Calculated properties

With r2SCAN, we obtain for the (001) face of Ca3Cu4Ga4 in I-43m, cubic (11.1 Å film) a density of states within about 0.2 eV of the Fermi energy of 0.628 states/eV per atom.
With vdW-DF-C09, we obtain for a film, in (100) orientation, of GaSb (about 14 Å thick, with P for the outermost Sb) a density of states within about 0.2 eV of the Fermi energy of 0.400 states/eV per atom.
With r2SCAN, we obtain for the (100) face of Ir3Co in Imm2, orthorhombic (4.0 Å film) a density of states within about 0.2 eV of the Fermi energy of 1.248 states/eV per atom, a spin polarization near E_F of -20.77 % and a maximum local spin moment of 2.224 μB.
With SOGGA, we obtain for Zr2NbCN2 in P-3m1, trigonal a density of states within about 0.2 eV of the Fermi energy of 0.315 states/eV per atom.
Calculations on the (10-10) face of Pd2Te3 in P-3m1, trigonal (10.6 Å film) with HSE06 yield a density of states within about 0.2 eV of the Fermi energy of 0.226 states/eV per atom.
Calculations on the (11-20) face of Sc2SbTe in P6_3/mmc, hexagonal (8.2 Å film) with HSE06 yield a density of states within about 0.2 eV of the Fermi energy of 0.540 states/eV per atom.
With r2SCAN+rVV10, we obtain for RhPtGe2 in Pmn2_1, orthorhombic a density of states within about 0.2 eV of the Fermi energy of 0.162 states/eV per atom.
Calculations on a (10-10) film of Nb6CN2 (about 9 Å thick (on the ordered crystal's own axes)) with r2SCAN yield a density of states within about 0.2 eV of the Fermi energy of 0.641 states/eV per atom.